DFT results

| Compound | Symmetry | Case | Functional | Remark | Result | measured |
|---|---|---|---|---|---|---|
| monoclinic In4Ca3O9 | #12 | - | r2SCAN+rVV10 | - | V/N 13 Å³/atom | - |
| rhombohedral sodium antimony disulfide (NaSbS2) | #146 | - | r2SCAN | - | calculated density 3.12 g/cc; energy relative to competing phases 94 meV per atom; cohesive energy E_c 3.10 eV/atom | NaSbS2 (β, NaCl type, high-temperature modification, Fm-3m): density 3.6 g/cm³ (X-ray density) |
| cubic InCuCoNb | #216 | - | r2SCAN | - | calculated electronic band gap 0.0 eV | - |
| Pt2Hf5N4 | R-3m | - | r2SCAN | - | bulk elastic modulus 229 GPa | - |
| (011)-oriented triclinic Al2In2Zn2AgLi3S10 surface | #1 | - | r2SCAN+rVV10 | - | surface energy per unit area 0.7 J/m^2 | - |
| HfGe2MoTe3O2F16 | C2 | - | r2SCAN+rVV10, harmonic | - | lowest Γ-point optical phonon frequency (r2SCAN, negative if imaginary) 15 1/cm; highest Γ-point phonon frequency without LO-TO splitting (r2SCAN) 1013 1/cm; r2SCAN minimum phonon frequency ω_min over cell-doubling modes (< 0 if imaginary) 12 1/cm; r2SCAN imaginary soft-mode frequency (most negative value, 0 if none) 0 1/cm; r²SCAN maximum phonon frequency ω_max 1019 1/cm; avg. phonon freq. (DFT, r2SCAN) 294 1/cm | - |
| orthorhombic AlCoSr2O5 | #46 | - | r2SCAN | - | net spin moment 0.0 Bohr magnetons per atom | - |
| TiNi2Hg | Pmma | (001) surface, no spin | r2SCAN | - | surface energy per unit area 0.9 J/m^2 | - |
| orthorhombic tungsten(VI) oxide (WO3) | #62 | - | r2SCAN+rVV10 | - | calculated electronic band gap 1.7 eV | WO3 (P21/c): band gap 2.7 eV |
| rhombohedral Ga2Zn5Cu4Ni2 | #166 | - | r2SCAN | - | modulus of rigidity (G) 54 GPa; Young's modulus of elasticity 143 GPa | - |
| Mg2Zn5O7 | P21 | (10-1) surface | r2SCAN | on (10−1), nearest to O and Zn | H2 dissociation barrier relative to the adsorbed molecule at the r2SCAN level 0.31 eV; E_a(H2(g) dissociative adsorption, r2SCAN) 0.18 eV; energy of the H2 dissociation transition state with the r2SCAN functional 0.18 eV | - |
| rhombohedral ThPI | #166 | silicon atom occupying a phosphorus lattice site | the study of a defect (r2SCAN+rVV10, against HSE06's band edges) | - | E_form (mid-gap Fermi level, growth conditions favoring the defect) 1.66 eV | - |